Computed values

r2SCAN+rVV10 gives a free-standing (011) film of 8 cation layers cut from polar orthorhombic (Pca21) Hf0.5Zr0.5O2 (polar axis c, Hf and Zr in alternate planes, with 3 H2O taken up on each face and 1 × (H⁺ taken off on the positive face and H⁺ added on the negative face) per 37 Å² cell) (remark: not checked against measurements) a Δd_7,8/d_bulk (cation layers counted from the positive-polarization face) of -3.5 %.